Computed values

Task: estimate the HSE06 hybrid DFT result for monoclinic Bi<sub>2</sub>AsSe (space group C2/m).
Answer: DOS within ~0.4 eV of E<sub>F</sub> 0.413 states/eV per atom

Q: What does HSE06 hybrid DFT give for orthorhombic Ru<sub>3</sub>V<sub>5</sub> (space group Cmmm)?
A: The DOS within ~0.4 eV of E<sub>F</sub> is 0.584 states/eV per atom.

Task: estimate the optB86b-vdW result for rhombohedral GaMg<sub>3</sub>CaSr (space group R3m).
Answer: DOS within ~0.4 eV of E<sub>F</sub> 0.649 states/eV per atom and ΔE<sub>mix</sub> vs. R-3m Ca<sub>2</sub>Mg<sub>3</sub>Ga and R-3m Sr<sub>2</sub>Mg<sub>3</sub>Ga 3.461 meV atom⁻¹

Task: estimate the rVV10 result for orthorhombic TiTeS<sub>2</sub> (space group Pmn2<sub>1</sub>).
Answer: DOS within ~0.4 eV of E<sub>F</sub> 0.247 states/eV per atom, highest zone-center phonon frequency of the computed cell 341.8 cm⁻¹ and ΔE<sub>mix</sub> vs. P21/m TiS<sub>3</sub> and P21/m TiTe<sub>3</sub> -14.30 meV atom⁻¹